SiB₂O₅ in C2, No. 5 | HSE06 | calculated E_g^dir 7.81 eV | calculated density 1.84 g/cc | energy relative to the most stable decomposition products 10 meV/atom